Crystal  Space group  observed  Theory  Remark  Formation energy from the elements [eV/atom]
BaRhBiO6  P-31m  -  MACE-MPA-0 (machine-learned potential)  -  -1.41
B6NP4As  P3m1, #156  -  r2SCAN  -  -0.27
NaNbS3  Amm2, #38  -  PET-OMAD-S (machine-learned potential)  -  -0.89
Ti5C3P2  R-3m  -  r2SCAN  -  -1.15
NpP  Pm-3m  -  r2SCAN  -  -1.08
ordered PtS1.25Te0.75  Pm, #6  -  r2SCAN+D3(BJ)  -  -0.44
VMo2  I4/mmm, #139  -  OFR2  -  -0.13
ordered Mo0.5W0.5Ir2Si  P4/mmm, #123  -  TM  doubtful: it includes the strain energy of another functional's geometry  -0.48
MoS2  C2/m  MoS2 (molybdenite, P63/mmc): formation enthalpy = -271.8 kJ/mol, or -0.939 eV/atom (298.15 K)  optB88-vdW  doubtful: it includes the strain energy of another functional's geometry  -0.89
ordered Mg0.5Zn0.25Cd0.25O  P-1, #2  -  vdW-DF  doubtful: it includes the strain energy of another functional's geometry  -2.07
LaPtAlGe  Cmcm, #63  -  AM05  doubtful: it includes the strain energy of another functional's geometry  -1.00
ordered CdSn0.5Ge0.5P2  Ama2, #40  -  r2SCAN  -  -0.07
V5In  Cmmm, #65  -  HSE06  -  -0.02
Ca2TaO4  I4/mmm  -  RPA@r2SCAN  -  -2.96
NbV2Ge  Ama2, #40  -  PBEsol  -  -0.32
ordered Al0.5In0.25Ga0.25Se0.5S0.5  P1, #1  -  PET-OMat-S+D3(BJ) (machine-learned potential)  doubtful: it relaxed to a cell whose proportions differ from the given one's by over 8%  -0.65
MgMnBr6  P312, #149  -  HSE06  doubtful: it includes the strain energy of another functional's geometry  -0.89
Zn4P  Pm-3m, #221  -  r2SCAN  -  0.48
C2N4O4Te3  C2/c, #15  -  rVV10  -  0.35
TaNb2WS8  Imm2, #44  -  r2SCAN-L  doubtful: it includes the strain energy of another functional's geometry  -1.11
Cu7Ag  Fm-3m, #225  -  RPA@PBEsol  doubtful: it includes the strain energy of another functional's geometry  0.06
MnPdSeS3  Cm, #8  -  SCAN+rVV10  -  -0.54
chalcopyrite silver thioaluminate  -  -  r2SCAN  -  -0.92
TaRh5  Cmmm, #65  -  SCAN+rVV10  -  -0.43
MgCoO2  P4/mmm, #123  -  PBEsol  not the ground state  -1.64
Ni2AuCuSn4  P-3m1, #164  -  r2SCAN+rVV10  -  -0.18
Sc3Nb3Rh4In6  Amm2, #38  -  PBEsol  -  -0.46
gold monosulfide  P63/mmc, #194  -  LDA  -  0.20
MgNbRuAl  F-43m  -  HSE06  -  -0.44
TiPt2S2Se4  P3m1, #156  -  HSE06+D3(BJ)  -  -0.77
TiAlV2Pd12  I4/mmm, #139  -  r2SCAN-L  doubtful: it includes the strain energy of another functional's geometry  -0.40
Ba3Sr3Pb2SbGe3  C2, #5  -  HSE06  -  -0.67